{"compound": "the reaction Ir(C2H4)2(Cp)* → Ir(C2H4)2* + (Cp)* on Ir(111) precovered with 7.4 O per nm²", "system": "1.61 nm² cell", "method": "harmonic transition-state theory on rev-vdW-DF2", "remark": "this method missed its lab check on clean surfaces' barriers; the barrier may be far too high, as the path may not begin at the reactant's lowest pose; DFT didn't follow the whole path; may be too fast, as any rise to the separated fragments isn't counted", "log10 of the forward rate constant in s⁻¹ (200 °C)": -4.0, "log10 of the forward rate constant in s⁻¹ (300 °C)": -1.0, "log10 of the forward rate constant in s⁻¹ (400 °C)": 1.2}
{"compound": "reaction Rh(acac)(cod)* → Rh(cod)* + acac* on Rh(111) precovered with 4.5 C2H5 per nm²", "system": "1.57 nm² cell, acac: acetylacetonate, cod: 1,5-cyclooctadiene", "method": "harmonic transition-state theory on rev-vdW-DF2", "remark": "this method missed its lab check on clean surfaces' barriers; the barrier may be too high, as the path starts above the reactants' lowest state; may be too fast, as any rise to the separated fragments isn't counted", "log10 of the forward rate constant in s⁻¹ (200 °C)": -4.2, "log10 of the forward rate constant in s⁻¹ (300 °C)": -1.7, "log10 of the forward rate constant in s⁻¹ (400 °C)": 0.1, "log10 of the reaction probability per collision from the gas (300 °C, if the layer doesn't block it)": -13.5}
{"compound": "the reaction Ru(C2H5)Cp(CO)2* → Ru(cyclo[CCHCHCHCH])(C2H5)(CO)2* + H* on Ru(10-15) precovered with 1.8 (Cp) per nm²", "system": "1.69 nm² cell", "method": "harmonic transition-state theory on optB88-vdW//rev-vdW-DF2", "remark": "the same calculation in rev-vdW-DF2 missed its lab check on clean surfaces' barriers; may be too fast, as any rise to the separated fragments isn't counted", "log10 of the forward rate constant in s⁻¹ (200 °C)": 8.1, "log10 of the forward rate constant in s⁻¹ (300 °C)": 8.7, "log10 of the forward rate constant in s⁻¹ (400 °C)": 9.1, "log10 of the reaction probability per collision from the gas (300 °C, if the layer doesn't block it)": 0.0}
{"compound": "Hf(NH2)F* → HfF* + NH2* on Hf/N-terminated HfN(100)", "method": "harmonic transition-state theory on r²SCAN+rVV10//rev-vdW-DF2", "remark": "the same calculation in rev-vdW-DF2 missed its lab check on barriers", "log10 of the forward rate constant in s⁻¹ (200 °C)": -4.4, "log10 of the forward rate constant in s⁻¹ (300 °C)": -1.4, "log10 of the forward rate constant in s⁻¹ (400 °C)": 0.7, "log10 of the backward rate constant in s⁻¹ (300 °C, per site at unit coverages)": 9.9}
{"compound": "the reaction WOCl4* → WOCl3* + Cl* on Si-terminated tetragonal WSi2(112) precovered with 6.4 Cl per nm²", "system": "1.24 nm² cell", "method": "harmonic transition-state theory on rev-vdW-DF2", "remark": "this method missed its lab check on clean surfaces' barriers; the surface itself rearranges; the layer has a lower arrangement that the search missed; may include a further rebuilding of the surface; only an estimate, as no saddle converged; may be too fast, as any rise to the separated fragments isn't counted", "log10 of the forward rate constant in s⁻¹ (200 °C)": 5.6, "log10 of the forward rate constant in s⁻¹ (300 °C)": 6.8, "log10 of the forward rate constant in s⁻¹ (400 °C)": 7.8}
{"compound": "the reaction Pt(CH3)2(cod)* → Pt(CH2)(CH3)(cod)* + H* on Pt(111)", "system": "cod: 1,5-cyclooctadiene", "method": "harmonic transition-state theory on rev-vdW-DF2", "remark": "this method missed its lab check on barriers; it probably has a faster way to split", "log10 of the forward rate constant in s⁻¹ (200 °C)": 5.7, "log10 of the forward rate constant in s⁻¹ (300 °C)": 7.0, "log10 of the forward rate constant in s⁻¹ (400 °C)": 7.9, "log10 of the reaction probability per collision from the gas (300 °C)": 0.0}
{"compound": "the reaction Mo(CH2CHCH2)Cp(CO)2* + O* → Mo(CH2CHCH2)(CO)2* + cyclo[CH(O)CHCHCHCH]* on Mo(110) precovered with 9.1 O per nm²", "system": "1.75 nm² cell", "method": "harmonic transition-state theory on RPBE//rev-vdW-DF2", "remark": "the layer rearranges into a higher form than its reference, and a lower one may exist; the barrier may be too low, as DFT didn't follow the whole path; only an estimate, as no saddle converged; may be too fast, as any rise to the separated fragments isn't counted", "log10 of the forward rate constant in s⁻¹ (200 °C, per site at unit coverages)": -25.0, "log10 of the forward rate constant in s⁻¹ (300 °C, per site at unit coverages)": -18.1, "log10 of the forward rate constant in s⁻¹ (400 °C, per site at unit coverages)": -13.3}
{"compound": "SiH3SiH2* → SiH3* + SiH2* step on a mixed Ru/Si-terminated CsCl-type RuSi(110) slab carrying 8.2 extra Si atoms per nm²", "system": "cell cross-section 0.97 nm^2", "method": "harmonic transition-state theory on RPBE//rev-vdW-DF2", "remark": "the surface itself rearranges; an adsorbed state may be short-lived", "log10 of the forward rate constant in s⁻¹ (200 °C)": 5.0, "log10 of the forward rate constant in s⁻¹ (300 °C)": 6.1, "log10 of the forward rate constant in s⁻¹ (400 °C)": 6.8}